According to r²SCAN+rVV10, the etch step (*O)2Si(OH)2 + H2O(g) + NH3(g) → (*O)Si(OH)3 + *OH + NH3(g) (H2O breaking the Si-O back bond, with NH3 as the proton's relay) on α-quartz SiO2(0001) with a geminal silanol density of 9.7 nm⁻² (1.44 nm² supercell) has a new Si-O bond length in the product of 1.61 Å and a new O-H bond length in the product of 0.98 Å.